{"compound": "amorphous InGaZnO4 quenched at 3 K/ps", "system": "Ga atom (bonded to 4 O at 1.83 to 1.86 Å), pristine structure from quench run 5", "method": "r2SCAN meta-GGA", "remark": "such values missed their lab check; a learned potential made the glass; the sign means little, as η is near 1", "nuclear quadrupole coupling constant C_Q of ⁷¹Ga [MHz]": -10.3, "asymmetry parameter η of the electric field gradient tensor": 0.98}